We ran PBE+D3 on LaHO2 (space group P21/m) (-3% biaxial strain in the (001) plane) and found that its hole mass (harmonic mean over directions) is 2.943 m_e.
When ScGaO3 (space group P63/mmc) is calculated with DFT-PBEsol, the hole mass (harmonic mean over directions) is 1.074 m_e.
We ran DFT-PBE on SrAl2SnO6 (space group R32) (remark: doubtful) and found that its hole mass (harmonic mean over directions) is 2.264 m_e.
When ordered GeS0.5Se0.25Te0.25 (space group Pm) is calculated with DFT (LDA), the hole mass (harmonic mean over directions) is 0.681 m_e.
We ran DFT-r2SCAN on NaSb (space group P21/c) and found that its hole mass (harmonic mean over directions) is 0.691 m_e.
We ran r2SCAN+rVV10 on B2Te3 (space group R-3c) and found that its hole mass (harmonic mean over directions) is 0.345 m_e.
When Ga2AlPAs2 (space group C2) (under biaxial strain of +2.25% in the (001) plane) is calculated with DFT-PBEsol, the hole mass (harmonic mean over directions) is 0.147 m_e, the energy relative to the unstrained cell is 7.637 meV/atom and the mean in-plane stress, positive in tension is 2.492 GPa.
When a freestanding sheet of SnPS3 is calculated with optB86b-vdW, the hole mass (harmonic mean over directions) is 3.164 m_e.
We ran DFT-PBE on MgZn5O6 (space group P-4m2) and found that its hole mass (harmonic mean over directions) is 0.574 m_e.
We ran rev-vdW-DF2 on CdSn2GeO4 (space group Cm) (remark: doubtful) and found that its hole mass (harmonic mean over directions) is 1.663 m_e.
When 3C-SiC (space group F-43m) (+2% uniaxial strain along [110]) is calculated with GLLB-SC, the hole mass (harmonic mean over directions) is 0.473 m_e. Measurements on unstrained SiC (3C, F-43m) find a hole mass of 0.45 m_e.
We ran DFT-PBEsol on Ba2SrZr3O9 (space group P4/mmm) (remark: doubtful) and found that its hole mass (harmonic mean over directions) is 1.282 m_e.